We ran r²SCAN on Hg4STe3 in Cm (on the lattice of Cd4STe3) and found that its lowest q = 0 optical phonon frequency ν_opt (minus sign if imaginary) is 12.85 cm-1.
When SnAuLa in P63mc (under biaxial strain of -2% in the (0001) plane) is calculated with PET-OMat-S (machine-learned potential), the lowest q = 0 optical phonon frequency ν_opt (minus sign if imaginary) is 37.10 cm-1.